DFT results

Formula & Symmetry & System & Functional & Remark & Result \\
\hline
K$_2$PdBr$_4$ & No. 123 & holes in the valence band & HSE06 + spin-orbit coupling & - & maximum power factor divided by relaxation time at 300 K 11 ×10¹⁰ W/(m K² s); maximum power factor divided by relaxation time at 600 K 21 ×10¹⁰ W/(m K² s); maximum power factor divided by relaxation time at 900 K 23 ×10¹⁰ W/(m K² s) \\
Li$_2$GeO$_3$ & No. 36 & Li$_\text{Ge}$, in the growth that favours it most & r2SCAN with HSE06 band edges & - & energy of defect formation with the Fermi level at the gap centre 3.09 eV \\
RhO & No. 131 & - & r²SCAN & - & mean Rh spin moment together with the spin it induces in its surroundings 0.20 μB \\
YScO$_2$ & No. 166 & - & r²SCAN & - & daylight transmission at 10 nm thickness 59 % \\
BiAuOTe & No. 129 & - & r²SCAN & - & principal EFG component V$_{zz}$ at the Bi site -4.95 ×10²¹ V/m²; magnitude of the Bi quadrupole coupling constant 50.5 MHz; frequency of the uppermost Bi NQR line 8.41 MHz; principal EFG component V$_{zz}$ at the Au site 2.01 ×10²¹ V/m²; asymmetry parameter of the electric field gradient at Au 0.00 \\
Nb$_5$Pt$_4$Au & No. 123 & - & r²SCAN & - & principal EFG component V$_{zz}$ at the Au site -19.6 ×10²¹ V/m²; asymmetry parameter of the electric field gradient at Au 0.00; magnitude of the Au quadrupole coupling constant 260 MHz; frequency of the uppermost Au NQR line 130 MHz \\
Co5PdPt6 & Cmmm & - & r2SCAN + spin-orbit coupling & - & magnetic anisotropy constant K 5.81 MJ/m³; MAE 1.2 meV per magnetic atom; μ₀H_a 16 T; magnetic hardness parameter √(K/(μ₀M_s²)) 2.94; theoretical (BH)_max 169 kJ/m³ \\
Sr$_2$GaNbO$_6$ & No. 87 & at 300 K & r²SCAN & - & lattice contribution to the thermal conductivity along a within one grain of size 100 nm 3.0 W m-1 K-1; grain-interior phonon thermal conductivity parallel to b at 100 nm grain size 3.0 W m-1 K-1; intragrain lattice thermal conductivity along c for a grain size of 100 nm 3.6 W m-1 K-1 \\
Bi$_3$InMo$_2$O$_{12}$ & No. 15 & In$_\text{Bi}$, site 4e at 0 0.16 0.25, in the growth that favours it most & r2SCAN with HSE06 band edges & - & energy of defect formation with the Fermi level at the gap centre 1.08 eV \\
Rb$_4$KHg$_3$F$_{12}$ & No. 229 & - & r²SCAN & - & asymmetry parameter of the electric field gradient at Hg 0.00; magnitude of the Hg quadrupole coupling constant 124 MHz; frequency of the uppermost Hg NQR line 62.2 MHz \\
Ca$_4$PS$_2$ & No. 63 & - & r2SCAN+rVV10 & - & normalized first moment of the occupied P 3p projected density of states about the VBM -2.23 eV; normalized first moment of the occupied S 3p projected density of states about the VBM -4.19 eV \\
CsHgTaCl$_6$ & No. 149 & - & r2SCAN+rVV10 & - & magnitude of the Hg quadrupole coupling constant 26.7 MHz; frequency of the uppermost Hg NQR line 13.4 MHz; principal EFG component V$_{zz}$ at the Ta site 0.26 ×10²¹ V/m²; magnitude of the Ta quadrupole coupling constant 19.9 MHz; frequency of the uppermost Ta NQR line 4.26 MHz \\
ScFe$_6$Ge$_4$ & No. 166 & - & r2SCAN + spin-orbit coupling & - & Fe orbital moment for magnetization along the c axis 0.061 μB; orbital moment μ$_L$ of Fe for spins parallel to the a axis 0.063 μB \\
LiAlB14 & Imma & at 600 K & r²SCAN & - & wavenumber below which modes carry 50% of the heat in a polycrystal with 100 nm grains 403 1/cm \\
CaGaN & P4/nmm & neutral Ca vacancy, Ca-rich & r²SCAN & ends as Ga on Ca's site, 4.2 Å from a vacancy of Ga & formation energy 4.21 eV \\
MnPt6Ge & P4/mmm & - & r2SCAN + spin-orbit coupling & - & magnetic anisotropy constant K 0.22 MJ/m³; MAE 0.17 meV per magnetic atom \\
VWFe4 & P-3m1 & - & r2SCAN + spin-orbit coupling & - & magnetic anisotropy constant K 1.21 MJ/m³; MAE 0.12 meV per magnetic atom; μ₀H_a 2.7 T; magnetic hardness parameter √(K/(μ₀M_s²)) 1.11; theoretical (BH)_max 245 kJ/m³ \\
La6RhIr2Au & R3 & 197Au Mössbauer spectrum & r²SCAN & - & Au Mössbauer ΔE$_Q$ -0.27 mm/s; principal EFG component V$_{zz}$ at the Au site -2.58 ×10²¹ V/m²; asymmetry parameter of the electric field gradient at Au 0.00 \\
Ba$_4$RhP & No. 12 & - & r2SCAN+rVV10 & - & formation energy relative to the convex hull 44 meV/atom; atomization energy per atom 3.64 eV per atom; DOS at the Fermi level 0.18 per eV per atom; unrenormalized Sommerfeld coefficient γ$_0$ 2.52 mJ/(mol K²); crystal density 4.13 g/cm³ \\
Ti$_2$In$_5$ & No. 127 & - & r2SCAN + spin-orbit coupling & - & Ti orbital moment for magnetization along the c axis -0.019 μB; orbital moment μ$_L$ of Ti for spins parallel to the a axis -0.027 μB \\
Ta2Nb5Ir & I4/mmm & - & r²SCAN & - & principal EFG component V$_{zz}$ at the Ir site 9.00 ×10²¹ V/m²; asymmetry parameter of the electric field gradient at Ir 0.00 \\
sodalite-type Mg$_4$P$_6$N$_{12}$S & - & at 300 K & r²SCAN & - & wavenumber below which modes carry 50% of the heat in a polycrystal with 100 nm grains 127 1/cm; wavenumber below which modes carry 90% of the heat in a polycrystal with 100 nm grains 314 1/cm \\
In$_2$Te$_2$Se & No. 9 & - & r2SCAN+rVV10 & - & √⟨u_a²⟩ of In at 298 K 0.132 Å; root mean square displacement (RMSD) of In along the crystallographic b axis at 298 K 0.137 Å; 298 K rms displacement ⟨u_c²⟩^(1/2) of indium atoms 0.134 Å; √⟨u_a²⟩ of Te at 298 K 0.125 Å; root mean square displacement (RMSD) of Te along the crystallographic b axis at 298 K 0.129 Å; 298 K rms displacement ⟨u_c²⟩^(1/2) of tellurium atoms 0.127 Å \\
Y$_2$CoIr$_3$ & No. 166 & - & r2SCAN + spin-orbit coupling & - & orbital magnetic moment of yttrium with spins along [0.40 0.81 1] -0.004 μB; orbital magnetic moment of cobalt with spins along [0.40 0.81 1] 0.090 μB; orbital magnetic moment of iridium with spins along [0.40 0.81 1] 0.023 μB; orbital magnetic moment of yttrium with spins along [0.50 1 −0.12] 0.002 μB; orbital magnetic moment of cobalt with spins along [0.50 1 −0.12] 0.093 μB; orbital magnetic moment of iridium with spins along [0.50 1 −0.12] 0.018 μB \\